DFT results

Q: What does r2SCAN give for BeZnS2 (space group Pmn2_1)?
A: The ΔH_f is -1.08 eV/atom.

Task: estimate the LAK result for AlSc2In (space group P4/mmm) (remark: doubtful: it includes the strain energy of another functional's geometry).
Answer: ΔH_f -0.43 eV/atom

Q: What does RPA@r2SCAN give for HfAg5 (space group P4/mmm)?
A: The ΔH_f is 0.06 eV/atom.

Task: estimate the optB88-vdW result for ZrInSn2 (space group P4/mmm).
Answer: ΔH_f -0.11 eV/atom

Task: estimate the r2SCAN result for TaNiP (space group P-6m2).
Answer: ΔH_f -0.74 eV/atom

Task: estimate the LDA result for ScNiCu (space group Cmcm) (remark: doubtful: it includes the strain energy of another functional's geometry).
Answer: ΔH_f -0.36 eV/atom

Q: What does r2SCAN give for InYAl4 (space group P-3m1)?
A: The ΔH_f is -0.23 eV/atom.

Q: What does TPSS give for Be5CdTe6 (space group P31m) (remark: doubtful: it includes the strain energy of another functional's geometry)?
A: The ΔH_f is -0.35 eV/atom.